Computed values

compound  space group  functional  μ_spin(Ni) [μB]  μ_spin(Ti) [μB]
Heusler GaNi2Ti  Fm-3m  vdW-DF2  0.00  0.00